Q: What does r2SCAN+D3 give for OsSr2H6 in Fm-3m?
A: The volume is 12.1 Å³ per atom.

Q: What does r²SCAN give for PaGe in Fm-3m?
A: The energy of formation is -0.52 eV per atom.

Q: What does r²SCAN give for SrPtSb-type PtBaAs?
A: The width of the hyperbolic range of photon energy is 0.52 eV, the chroma C* is 17, the lightness L* is 76, the redness a* is 0.00, the yellowness b* is 17 and the least plasma energy over polarisations is 1.33 eV.

Task: estimate the r²SCAN result for Bi3Se4 in R-3m.
Answer: net moment 0.00 μB per atom

Task: estimate the LDA against the same mixture result for PbAg2Br4 in I4/mmm (compare: mixture).
Answer: energy in LDA above the mixture of its competing phases 52 meV per atom

Task: estimate the r2SCAN+D3, from the optical spectrum result for Ba3N in P6_3/mcm.
Answer: plasma energy of the free electrons 2.59 eV

Q: What does HSE06 give for TiHfCa2N4 in Pmm2?
A: The calculated band gap is 2.12 eV.

Task: estimate the r2SCAN+rVV10 result for Cd5Te4Cl2 in P-4m2.
Answer: density-of-states mass of the electrons 0.12 mₑ, electron mass in the lightest direction 0.13 mₑ, electron mass in the heaviest direction 0.13 mₑ, electrons' distance to the next band at their edge 1.71 eV, density-of-states mass of the holes 2.47 mₑ and hole mass in the lightest direction 0.46 mₑ

Task: estimate the r2SCAN+rVV10 result for SnAgBSe4 in I-4 (remark: without LO-TO splitting).
Answer: top optical phonon 581 cm⁻¹

Q: What does r2SCAN+rVV10 give for Ar2Hg in P-3m1?
A: The energy of formation is 0.03 eV per atom.

Measurements on FeO2H (α (goethite), Pnma) find an ordered moment of 4 μB (for Fe). Measurements on FeO2H (goethite, Pnma) find a saturation magnetisation of 0.0025 T (weak parasitic ferromagnetism, approximate).
Q: What does r2SCAN+rVV10 give for epsilon-FeO2H?
A: The largest atomic moment is 3.76 μB, the magnetisation is 0.00 T and the lead of parallel spins over the best other order is -293 meV per magnetic atom.

Q: What does r2SCAN+rVV10 give for Zr3AsTe3 in P6_3/m?
A: The volume is 28.7 Å³ per atom.